DFT results

DFT-HSE06 run on wurtzite AlN with Sc on 41.7% of the cation sites, stress-free, one quasi-random Al28Sc20N48 cell (remark: the same calculation in r2SCAN+rVV10 missed its lab check) finished: optical permittivity perpendicular to c = 4.87, optical permittivity along c = 5.11
r2SCAN+rVV10 run on wurtzite Al0.75Sc0.25N with Y on 8.33% of the cation sites, (0001) film at -2% biaxial strain, one quasi-random Al32Sc12Y4N48 cell (remark: this method missed its lab check) finished: optical permittivity perpendicular to c = 5.03, optical permittivity along c = 5.19
DFT-r2SCAN run on wurtzite GaN alloyed with Zn and Ti at 8.33% and 8.33% of the cation sites, respectively, (0001) film, biaxial strain ε = 0%, one quasi-random cation arrangement in a Ga40Zn4Ti4N48 cell (remark: the same calculation in r2SCAN+rVV10 missed its lab check) finished: optical permittivity perpendicular to c = 5.75, optical permittivity along c = 6.06
DFT-PBEsol run on wurtzite ZnO alloyed with Li and B at 8.33% and 8.33% of the cation sites, respectively, zero pressure, one Zn40Li4B4O48 SQS (remark: the same calculation in r2SCAN+rVV10 missed its lab check) finished: optical permittivity perpendicular to c = 4.54, optical permittivity along c = 4.64